DFT results

ordered ZnS0.5Se0.5 (P3m1, trigonal) by PBEsol -> formation energy from the elements -0.73 eV per atom